Within PBEsol, Ba3NbFe2S9 in P-3m1 is found to have a magnetic moment per atom of 0.45 μB/atom.
Within r2SCAN+rVV10, CrAlF6 in P4/mmm (P4/mmm order with 33% unlike pairs) is found to have a magnetic moment per atom of 0.38 μB/atom.